SrPd₂In (Pmmn) by SevenNet-l3i5 (machine-learned potential) (remark: without LO-TO splitting) -> highest optical phonon frequency at Γ 186 cm-1
Mn₃Fe₂Ni₂ (Imm2) by DFT (r2SCAN) (remark: doubtful: it includes the strain energy of another functional's geometry) -> heat of formation 0.27 eV per atom
NpSeO₅, atomically thin sheet by DFT (r2SCAN) -> IP 6.75 eV
BeHg₃SeTe₃ (Amm2), at 2 GPa by DFT (r2SCAN) -> unit-cell parameter a 4.336 Å, unit cell dimension b 8.721 Å, cell parameter along the c axis 12.41 Å, density ρ 7.593 g cm⁻³, mean NN distance 2.549 Å, minimum first-shell distance around Be 2.430 Å
C₂H₄N₄ (P2₁/c) by HSEsol -> calculated energy band gap 6.10 eV
HfSe₂ (Pca2₁) by DFT (LDA) -> calculated energy band gap 0.72 eV [measured: HfSe2 (P-3m1): band gap 1.13 eV]
ScCrO₄ (I4₁/amd), started as I41/amd by DFT (PBEsol) -> mean atomic volume 11.5 Å³/atom
Sr₃V₂O₈ (C2) by DFT (r2SCAN) (remark: doubtful: it includes the strain energy of another functional's geometry) -> heat of formation -3.15 eV per atom
K₃TeO₃F₃ (R3) by DFT (r2SCAN) -> heat of formation -2.19 eV per atom
Hf₂MnAu₉ (P4/mmm) by DFT (r2SCAN) -> heat of formation -0.21 eV per atom
AuCuBi2O2Se2 (P-4m2) by TM -> heat of formation -0.66 eV per atom
TiNbSi₄ (C2/m), +1.5% biaxial strain in the (001) plane by MACE-MPA-0 (machine-learned potential) -> mean atomic volume 14.9 Å³/atom
Sr₂SnPtO₆ (Fm3̄m) by sX-LDA -> calculated direct band gap 1.405 eV, median optical transition energy 8.479 eV
LaAsO4 (I41/amd) by hybrid DFT (HSE06) -> unit-cell parameter a 7.403 Å, cell parameter along the c axis 6.558 Å, density ρ 5.135 g cm⁻³, mean NN distance 1.822 Å, minimum first-shell distance around La 2.459 Å, longest La bond length in the first coordination shell 2.560 Å
C₁₀H₁₀Cl₂N₂Pd (C2/m) by mBEEF (remark: doubtful: it includes the strain energy of another functional's geometry) -> heat of formation -0.16 eV per atom
Cd4PbS5 (R3m) by WC (remark: doubtful: it includes the strain energy of another functional's geometry) -> heat of formation -0.56 eV per atom
In4Al3NAs6 (R3m), +1.5% biaxial strain in the (0001) plane by GAM -> mean atomic volume 26.3 Å³/atom
Ba₆Ni₅Se₁₅ (R32) by HSEsol (remark: doubtful: a missing or small moment may come from starting with too little spin, or none) -> calculated energy band gap 0.00 eV
Ca₂Li₄Zn₃Ga (P4̄m2) by DFT (r2SCAN) -> density ρ 3.029 g cm⁻³, mean NN distance 2.724 Å, unit-cell parameter a 4.245 Å, cell parameter along the c axis 11.37 Å, average distance from the Li site to its first coordination shell 2.630 Å
CdSc₄Sb₄Se (R3m) by PET-MAD-S 1.6 (machine-learned potential) (remark: without LO-TO splitting) -> highest optical phonon frequency at Γ 285 cm-1
Co₄Pt₃Ni (Immm) by EAM (force field) -> mean atomic volume 12.3 Å³/atom
NpCl₃ (P6₃/m), +0.5% uniaxial strain along [0001] by AM05+U -> magnetic moment 1.00 μB/atom
ErAuAg (I4mm) by MACE-MPA-0 (machine-learned potential) -> elastic stiffness coefficient c44 37.73 GPa, Voigt-Reuss-Hill Poisson ratio ν_VRH 0.306, longitudinal sound velocity vl (polycrystalline) 3.391 km s⁻¹, polycrystalline shear wave velocity 1.792 km s⁻¹, Debye temperature from elastic constants 216.5 K
C15 HoAl₂ by PET-OMat-S (machine-learned potential) (remark: not the ground state) -> mean atomic volume 20.1 Å³/atom
CsCN (Pmmn) by DFT (r2SCAN) -> mean atomic volume 31.5 Å³/atom
UCu₂P₂ (P3̄m1), +2.25% biaxial strain in the (10-10) plane by TM -> calculated energy band gap 0.00 eV
Ti₂VSSe₅ (P3m1), +1.5% shear strain between [11-20] and [1-100] by HSE06+D3(BJ) -> magnetic moment 0.13 μB/atom
LiLu₂NbO₆ (P2₁/c), on the lattice of LiLa2NbO6 by DFT (PBEsol) (remark: doubtful) -> CBM effective mass 1.56 mₑ
CaB₂O₄ (Cccm) by r2SCAN-L -> calculated direct band gap 5.685 eV
Ba2PbMoO6 (C2/m) by LAK (remark: doubtful: it includes the strain energy of another functional's geometry) -> heat of formation -2.53 eV per atom
C₄H₉N₇ (P2₁/m), at 6 GPa by HSEsol -> calculated direct band gap 5.852 eV
V2In3O9 (P21) by PBE+U -> unit-cell parameter a 5.238 Å, unit cell dimension b 5.371 Å, cell parameter along the c axis 12.72 Å, lattice angle β of the conventional cell 95.80 °